Calculated properties

| Formula | System | Functional | Remark | Result |
|---|---|---|---|---|
| fluorine-terminated silicon (110) with one Si-F bond per top-layer atom | etch step (*Si)SiF3 + *Si-F → *Si-*Si + SiF4(g) (SiF4 leaving, with a neighbour's F; once the site has reacted with 2 F2), 1.25 nm² surface cell | r2SCAN+rVV10 | its k-points omit Γ, so the gap may be too wide; may include the relief of strain in an etched pit | highest occupied orbital energy ε$_{HOMO}$ of the slab relative to E$_{vac}$ (post-step, any volatile product removed) -6.98 eV; lowest unoccupied energy level of the slab relative to vacuum after the reaction step and removal of any gaseous product -5.09 eV |
| 4H-carborundum | silicon–carbon divacancy (V$_\text{Si}$–V$_\text{C}$), Si at the h site, C at the k site, total moment 2 μB for q = 0 and 1 μB for q = -1, metastable geometry for q = -1 | HISS | the spin is unsure; such values missed their lab check | relaxation energy in charge state 0, from the equilibrium geometry of charge state -1 0.38 eV; Huang-Rhys parameter for charge state 0, from the relaxed geometry of charge state -1 6.8; ħΩ (charge 0, 0/-1 configuration coordinate) 48 meV; relaxation energy in charge state -1, from the equilibrium geometry of charge state 0 0.45 eV; Huang-Rhys parameter for charge state -1, from the relaxed geometry of charge state 0 6.6; ħΩ (charge -1, 0/-1 configuration coordinate) 61 meV |
| hydroxylated monoclinic HfO$_2$ ($\bar{1}$11) facet with 2.3 terminal OH and 2.3 μ-OH groups per nm² | O atom (in Cl2HHfO; bonded to H and Hf, and to Hf of the surface) of the adsorbed product of the step O-HfCl3* + H2O → O-HfCl2(OH)* + HCl (earlier: HfCl4 binds at O-H and loses Cl as HCl), 0.76 nm⁻² coverage | r2SCAN ΔSCF on r2SCAN+rVV10 geometries | not checked against measurements; the product may have lower forms | ΔE$_B$(O 1s) relative to O bound to 2 H in H$_2$O(g) -3.00 eV; initial-state component of the O 1s binding energy shift with respect to O coordinated by 2 H atoms in gaseous H$_2$O 0.30 eV; final-state relaxation contribution to the O 1s chemical shift from oxygen bonded to 2 hydrogen atoms in the free H$_2$O molecule -3.30 eV |
| bond-breaking step CH$_3$CH$_2$I* → CH$_2$CH$_2$I* + hydrogen adatom on ruthenium (0001) with a preadsorbed CH$_3$ density of 5.9 nm⁻² | surface cell area 1.02 nm² | r2SCAN+rVV10//rev-vdW-DF2 | the same calculation in rev-vdW-DF2 missed its lab check on clean surfaces' barriers; the saddle is mainly another motion than the bond's breaking; further bonds break past the saddle; the top lies below the separated reactants or products | barrier height from the adsorbed reactant to the transition state 0.04 eV |
| Zr on the Ti site at the 180° ferroelectric domain wall on the (100) plane in tetragonal PbTiO$_3$ | a and b fixed to the SrTiO$_3$ lattice, q = 0, defect site (0.5, 0.5, 0.5) in the paraelectric reference cell, 145 Å² of wall per defect | LDA on r2SCAN+rVV10 geometries | not checked against measurements | defect–domain-wall binding energy (positive = attractive) 0.091 eV; unsigned energy difference of the defect between the two domains 0.001 eV |
| (111) surface of iridium with one adatom | reaction IrCl2(PMe3)2* → IrCl2(PMe3)2(g) at the added Ir atom (originally bonded to 3 Ir), 1.59 nm² surface cell | RPBE//r2SCAN+rVV10 | not checked against measurements; a state may be metastable | desorption energy of the etching product 1.42 eV |
| perovskite modification of NaNbO$_3$ | unstressed R3c cell, pseudocubic setting a ≤ b ≤ c, monodomain, constant strain, 0 K | DFT-LDA | the same calculation in r2SCAN+rVV10 missed its lab check; functionals give different space groups; the cell is polar, so this may be a frozen ferroelectric's response | ε$_r$ along a between E = −1 and +1 MV/cm 53.5; dielectric polarisation induced along a by a 1 MV cm⁻¹ field in the lower-permittivity sense 3.88 μC cm⁻²; energy storage density (ESD) at 1 MV/cm in the stiffer of the ±a directions 1.83 J/cm³; a-axis polarisation induced by a field of 1 MV/cm in the more polarisable sense 5.42 μC cm⁻²; capacitive energy density at an a-axis electric field of 1 MV/cm with the softer polarity 2.89 J/cm³ |
| gaseous HfMe(NMe2)⁻ | doublet, anion of: (dimethylamido)(methyl)hafnium | ωB97X-D3(BJ) | more diffuse functions might bind the anion more | zero point energy (ZPE) 3.074 eV |
| Mo(110), with half a layer of O in threefold hollows (2×1) | C atom (bonded to 3 H and C; 2.5 Å above the adsorbate-free surface's top heavy atom) of intact adsorbed acetylacetone (enol), coverage 0.89 per nm² | r2SCAN ΔSCF on r2SCAN+rVV10 geometries | not checked against measurements; at best metastable, as a reacted form is lower | core-level C 1s binding-energy shift (relative to C bonded to 3 H and C in gaseous Hacac, 1.50 Å from its heavy neighbour, after adding the adsorbate-free surface's work function) -0.84 eV; initial-state part of the C 1s shift (relative to C bonded to 3 H and C in gaseous Hacac, 1.50 Å from its heavy neighbour, after adding the adsorbate-free surface's work function) 1.16 eV; final-state (screening) part of the C 1s shift (relative to C bonded to 3 H and C in gaseous Hacac, 1.50 Å from its heavy neighbour, after adding the adsorbate-free surface's work function) -2.00 eV |
| amorphous InGaZnO4 | O atom (neighbours Ga at 1.87 Å (which has 4 O), In at 2.07 Å (5 O), In at 2.13 Å (4 O); 3.26 Å from the defect) at an O vacancy (charge 0; the missing O was bonded to 2 In and 1 Ga; nearest metals In at 1.9 Å, In at 1.9 Å, Ga at 3.0 Å, In at 3.1 Å and Ga at 3.5 Å) | r2SCAN meta-GGA | such values missed their lab check; a learned potential made the glass | C_Q(¹⁷O) 4.17 MHz; η (EFG) 0.52 |
| reaction SnHCl⁺(g, rearranged) → SnCl⁺(g) + H(g) | - | ωB97M-V//ωB97X-D3(BJ) | not checked against measurements | ΔE of dissociation at 0 K 1.18 eV |
| (100) germanium with a 2×1 dimer reconstruction and every dimer atom singly H-terminated | etch step (*Ge)2GeF2 + HF(g) → (*Ge)GeF3 + *GeH (HF breaking the Ge-Ge back bond; once the site has reacted with 1 HF), 1.28 nm² surface cell | r2SCAN+rVV10 | its k-points omit Γ, so the gap may be too wide | E$_{HOMO}$ − E$_{vac}$ of the slab before reaction -5.26 eV; E$_{LUMO}$ (slab, before reaction, vs. vacuum) -3.79 eV |